compound, symmetry, functional, ΔEf [eV atom⁻¹]
Ti2NbVSi8, C222, MACE-MPA-0 (machine-learned potential), -0.54